[B3LYP-D4/C-PCM with 12 explicit outer waters] [AsO₂(OH)₂]- in aqueous media, four-coordinate tetrahedral, total spin 0: As–oxo bond length (avg.) = 1.674 Å, mean As–OH bond distance = 1.753 Å, mean number of hydrogen bonds accepted from the solute by outer-shell water molecules = 2, mean count of accepted hydrogen bonds from outer-sphere water = 7